Crystal & Symmetry & Case & Theory & Remark & Result & observed \\
\hline
HfTa$_2$C$_3$ & I4/mmm, #139 & - & rev-vdW-DF2 & - & average DOS within approximately ±0.2 eV of the Fermi level 0.287 states/eV per atom & - \\
SrZn2Sb2 & P-3m1 & neutral Sb vacancy, 30-atom cell & PBEsol & - & average DOS within approximately ±0.4 eV of the Fermi level 0.142 states/eV per atom & - \\
BaSi (001) surface & Cmcm, #63 & 10.2 Å thick film & PBE+D3(BJ) & - & calculated band-gap energy 0.0 eV & - \\
Ta$_2$O$_5$ (100) surface & Pmmn, #59 & 7.7 Å thick film & PET-OMAD-S+D3(BJ) (machine-learned potential) & doubtful & surface formation energy 1.0 J/m2 & - \\
rock-salt ZrC & Fm-3m & - & PBEsol & - & bulk modulus B$_0$ 237 GPa & bulk modulus 223 GPa (rock salt, single crystal, from measured single-crystal elastic constants) \\
ordered Ge$_{0.5}$Si$_{2.5}$N$_4$ & Pm, #6 & neutral nitrogen vacancy (site 5 of 8), 28-atom simulation cell, with respect to the elemental phases & PBE & doubtful & defect formation enthalpy ΔH$_f$ 5.4 eV & - \\
WO$_3$ & P4/nmm, #129 & neutral tungsten vacancy, cell size N$_{atoms}$ = 32 & HSE06 & - & calculated largest eigenvalue gap in the neighborhood of the Fermi level 0.546 eV; calculated electronic gap between occupied and empty levels 0.000 eV; total magnetization of the cell 4 μB; largest atomic spin magnetic moment 2.201 μB & undoped WO3 (P21/c): band gap 2.6 eV (bulk) \\
Hg$_3$BiSbS$_2$Cl$_8$ & Cm, #8 & - & SevenNet-l3i5+D3(BJ) (machine-learned potential) & - & Hill-averaged shear modulus G$_H$ 9.44 GPa; Young's modulus (Voigt–Reuss–Hill average) 25.50 GPa; frequency of the highest optical mode at Γ in the computed cell 333.0 cm⁻¹; mixing enthalpy with respect to C2/m Hg$_3$Bi$_2$S$_2$Cl$_8$ and C2/m Hg$_3$Sb$_2$S$_2$Cl$_8$ 0.705 meV/atom; Poisson's ratio (Voigt–Reuss–Hill average) 0.351; polycrystalline longitudinal sound velocity 2.777 km s⁻¹ & - \\
W$_3$Ge$_2$Si$_4$ & Fmm2, #42 & neutral silicon vacancy (next to 2 Ge, 3 Si and 5 W), cell size N$_{atoms}$ = 27 & PBE & - & average DOS within approximately ±0.4 eV of the Fermi level 0.337 states/eV per atom & - \\
ZrTaS$_4$ & - & neutral zirconium vacancy in a sheet, 36-atom simulation cell, with respect to the elemental phases & PW91 & doubtful: it includes the strain energy of another functional's geometry & defect formation enthalpy ΔH$_f$ 5.0 eV & - \\
MoSeTe & P6$_3$mc, #186 & isolated sheet, 2-layer slab & rev-vdW-DF2 & - & average nearest-neighbor distance 2.611 Å; distance between the outermost atomic planes 10.31 Å; mean layer spacing 6.816 Å & - \\
CaAu$_5$ & F$\bar{4}$3m, #216 & neutral oxygen interstitial, cell size N$_{atoms}$ = 24 & r2SCAN & - & average DOS within approximately ±0.4 eV of the Fermi level 0.256 states/eV per atom & - \\
Pb$_4$SnS$_3$Te$_2$ (010) surface & I4mm, #107 & 6.2 Å thick film & r2SCAN+rVV10 & - & EA 3.1 eV & - \\
monoclinic BaBiO$_3$ & C2/m, #12 & nitrogen incorporated on the oxygen sublattice (3-fold site), 8.33% N substitution & revTPSS & - & average DOS within approximately ±0.4 eV of the Fermi level 0.115 states/eV per atom & - \\
TaMoS4 & P-6m2 & P substituting for S (next to 3 Mo), 1 in 36 & LDA & - & average DOS within approximately ±0.4 eV of the Fermi level 0.379 states/eV per atom & - \\
V$_2$RhCoGe$_2$ (100) surface & Pmn2$_1$, #31 & 3.7 Å thick film & r2SCAN & - & workfunction 4.7 eV & - \\
MgZnTe2 & Cm & - & HSE06@PBE & - & calculated band-gap energy 2.2 eV & - \\
Ag$_2$NiSn (100) surface & P4/nmm, #129 & 4.2 Å thick film & r2SCAN & - & average nearest-neighbor distance 2.626 Å; z$_{max}$ − z$_{min}$ of the slab's atomic positions 2.494 Å; minimum atomic pair distance r$_{min}$ 2.523 Å & - \\
Cd$_4$ZnS$_3$Se$_2$ (100) surface & Imm2, #44 & 6.2 Å thick film & LDA & - & ionization energy 5.9 eV & - \\
ordered NbSe$_{1.5}$Te$_{0.5}$ & P3m1, #156 & neutral tellurium antisite on the selenium site (site 2 of 3), +1% biaxial (0001) strain, 24-atom supercell, elemental reference states & LDA & doubtful: it includes the strain energy of another functional's geometry & defect formation enthalpy ΔH$_f$ 0.7 eV & - \\
Ag$_2$Al$_2$SeS$_3$ & C2, #5 & - & MACE-MPA-0 (machine-learned potential) & - & transverse elastic wave velocity in the polycrystal 2.043 km s⁻¹; θ$_D$^el 242.0 K & - \\
CoNiCu & P3m1, #156 & neutral copper antisite on the cobalt site, cell size N$_{atoms}$ = 27 & LDA & - & average outward displacement of the defect's nearest neighbors 0.016 Å; largest displacement of a host atom 0.029 Å & - \\
rock-salt TiN & Fm-3m & (001) surface, 6.3 Å film & MEAM (force field) & - & surface formation energy 1.3 J/m2 & - \\
LiPbOI & C2/m & - & PBEsol & doubtful: it includes the strain energy of another functional's geometry & heat of formation -1.3 eV atom⁻¹ & - \\
Ge$_2$N$_2$O (010) surface & Cmc2$_1$, #36 & 5.8 Å thick film & HSE06@PBE & - & calculated E$_g$ (direct) 2.599 eV & - \\
RhCo & P$\bar{6}$m2, #187 & - & PBEsol & - & magnetization M 1.2 Bohr magnetons per atom & - \\
BiSbTe3 & R3m & sheet, 2 layers & HSE06@PBE & - & calculated E$_g$ (direct) 0.720 eV & - \\
β-brass (CuZn) & - & - & r2SCAN & - & a-axis lattice constant 2.923 Å & a = 2.95 Å (β' (β-brass), CsCl type, 298 K) \\
CuZnS$_2$ (010) surface & Pmc2$_1$, #26 & 19.5 Å thick film & MACE-MPA-0 (machine-learned potential) & - & surface formation energy 0.4 J/m2 & - \\
Hf$_3$CN$_2$ & C2/m, #12 & chlorine incorporated on the carbon sublattice, 1 in every 5 substituted & PBEsol & - & average DOS within approximately ±0.4 eV of the Fermi level 0.285 states/eV per atom & - \\
Cr & Im-3m & (111) surface, 4.9 Å film & PET-OMat-S (machine-learned potential) & - & surface formation energy 3.4 J/m2 & Cr (bcc, Im-3m): mean surface energy 2.2 J/m² \\
CaB$_6$ (110) surface & Pm$\bar{3}$m, #221 & 8.8 Å thick film & MS2 & - & calculated band-gap energy 0.0 eV & bulk CaB6 (Pm-3m): band gap 1.0 eV (at X point, approximate, ARPES) \\